| formula | symmetry | case | theory | remark | result |
|---|---|---|---|---|---|
| KPdPS$_{4}$ | P4$_{2}$/mnm | - | r2SCAN+rVV10 | - | vibrational Helmholtz free energy at 50 K 43 meV atom⁻¹; vibrational Helmholtz free energy at 100 K 39 meV atom⁻¹; vibrational Helmholtz free energy at 200 K 21 meV atom⁻¹; vibrational Helmholtz free energy at 298 K -7 meV atom⁻¹; vibrational Helmholtz free energy at 600 K -132 meV atom⁻¹; vibrational Helmholtz free energy at 1000 K -355 meV atom⁻¹ |
| Ba2AgPtO6 | I4/m | - | r2SCAN | - | u$_{rms}$ of Ag along c at 298 K 0.090 Å; root mean square atomic displacement (Ag, ⊥ c, 298 K) 0.079 Å; u$_{rms}$ of Ba along c at 298 K 0.102 Å; root mean square atomic displacement (Ba, ⊥ c, 298 K) 0.097 Å; u$_{rms}$ of Pt along c at 298 K 0.067 Å; root mean square atomic displacement (Pt, ⊥ c, 298 K) 0.071 Å |
| w-boron nitride | - | - | r2SCAN | - | 11 component of the elastic stiffness tensor in Voigt notation 978 GPa; 12 component of the elastic stiffness tensor in Voigt notation 135 GPa; 13 component of the elastic stiffness tensor in Voigt notation 59.5 GPa; 33 component of the elastic stiffness tensor in Voigt notation 1066 GPa; 44 component of the elastic stiffness tensor in Voigt notation 350 GPa |
| AuGaSe$_{2}$ | P4$_{2}$/m | n-type carriers | HSE06 with spin–orbit coupling | - | maximum PF/τ at 300 K with a Seebeck coefficient of at least 100 μV/K in magnitude 4.3 ×10¹⁰ W/(m K² s); maximum PF/τ at 600 K with a Seebeck coefficient of at least 100 μV/K in magnitude 17 ×10¹⁰ W/(m K² s) |
| YCu$_{2}$ScO$_{2}$Se$_{2}$ | P4mm | valence-band holes | HSE06 with spin–orbit coupling | - | absolute Seebeck coefficient S(T = 300 K) at doping level N = 1e+18 cm⁻³ 551 μV/K; absolute Seebeck coefficient S(T = 300 K) at doping level N = 1e+19 cm⁻³ 361 μV/K; absolute Seebeck coefficient S(T = 300 K) at doping level N = 1e+20 cm⁻³ 208 μV/K; absolute Seebeck coefficient S(T = 300 K) at doping level N = 1e+21 cm⁻³ 92 μV/K |
| tritin tetroxide | P2$_{1}$/c | - | r2SCAN+rVV10 and r2SCAN | - | peak center of the strongest Raman line 172 cm^-1; Raman peak area percent (strongest line) 42; Raman scattering efficiency S of the strongest mode 1700 ×10⁻⁹ per cm per sr; differential Raman cross section per unit volume summed over all lines 4200 ×10⁻⁹ per cm per sr; mean optical dielectric constant 5.61 |
| silica | C222$_{1}$ | n-type carriers | r2SCAN with spin–orbit coupling | - | absolute Seebeck coefficient S(T = 600 K) at doping level N = 1e+18 cm⁻³ -507 μV/K; absolute Seebeck coefficient S(T = 600 K) at doping level N = 1e+19 cm⁻³ -311 μV/K; absolute Seebeck coefficient S(T = 600 K) at doping level N = 1e+20 cm⁻³ -134 μV/K |
| CaSb$_{2}$Te$_{4}$ | R-3m | - | r2SCAN with spin–orbit coupling | The undoped crystal's own electrons and holes change the coefficient by 10 μV/K or more up to 10¹⁸ per cm³ at 600 K and up to 10¹⁹ at 900 K, and the second set's often at heavier doping and lower temperature too. Those values, of which some even have their sign reversed, hang on the gap, and on giving electrons and holes the same relaxation time. r2SCAN usually makes a gap too narrow. HSE06 gives these bands a gap of 0.53 eV | undoped Seebeck coefficient α at 300 K (scattering rate ∝ DOS) -265 μV/K; undoped Seebeck coefficient α at 600 K (scattering rate ∝ DOS) -173 μV/K; undoped Seebeck coefficient α at 900 K (scattering rate ∝ DOS) -117 μV/K |